Task: estimate the r²SCAN+rVV10 result for the reaction O-V(NEtMe)3* → O-VH(NEtMe)2* + MeN=CHMe (β-hydride elimination; following O-H* + V(NEtMe)4 → O-V(NEtMe)3* + HNEtMe; the grafted V is bonded to one O of the surface) on silanol-terminated SiO2(101) in the α-cristobalite structure, αOH = 4.9 OH/nm² (single silanols only) (1.63 nm² cell).
Answer: V-H distance at the transition state (a bond that the reaction forms) 1.69 Å, C-H distance at the transition state (a bond that the reaction breaks) 1.76 Å, V-N distance at the transition state (a bond that the reaction breaks) 2.43 Å and lower bound on the transition state's imaginary frequency 182 cm-1